DFT results

CdZnS2 (P-4m2), +2% uniaxial strain along [110]
functional: PBE
average electron effective mass: 0.14 m₀

hafnium germanate (HfGeO4) (P2/c)
functional: PBE
remark: doubtful: it includes the strain energy of another functional's geometry
ΔH_f: -2.45 eV per atom

ordered CuCl0.5Br0.5 (P3m1), +1.6% (0001) biaxial strain
functional: PBE
a-axis length: 4.006 Å
c-axis length: 19.24 Å
D_calc: 4.516 g/cm3
mean nearest-neighbour (NN) spacing: 2.407 Å
minimum first-shell distance around Cu: 2.350 Å
longest Cu bond length in the first coordination shell: 2.507 Å

In2PAs (P3m1)
functional: PET-MAD-S 1.6 (machine-learned potential)
K_0: 61 GPa

TaNbS3Se (P3m1), +0.8% biaxial strain in the (0001) plane
functional: PBE+D3(BJ)
average volume per atom: 19.6 Å³ per atom

Mn2SeSO8 (Amm2), +1% biaxial strain in the (001) plane
functional: r²SCAN
average electron effective mass: 0.54 m₀

ordered In0.75Ga0.25N (Pm)
functional: PBEsol
remark: doubtful: it relaxed to a cell whose proportions differ from the given one's by over 8%
average volume per atom: 14.4 Å³ per atom

AuAg2CuIn12 (Pmm2), at a pressure of 2 GPa
functional: SCAN
mean density of states in a window of roughly ±0.4 eV centred on E_F: 0.310 states/eV per atom